First-principles data

r2SCAN+U predicts that a neutral Ti vacancy in YTi2O5 (Pmn21) has a net moment change per monovacancy (ΔM_vac) of 4 μB. DFT (r2SCAN) predicts that a neutral missing N atom (v_N) in Zr4Y3N8 (C2/m) has a net moment change per monovacancy (ΔM_vac) of 1.01 μB. r2SCAN+rVV10 gives a neutral missing Zn atom (v_Zn) in SnZnAg2TeSe3 (Cm) a net moment change per monovacancy (ΔM_vac) of 0.00 μB. DFT (r2SCAN) gives a neutral missing O atom (v_O) in Ti3Zr5Pb8O24 (Pm) a net moment change per monovacancy (ΔM_vac) of 0.00 μB.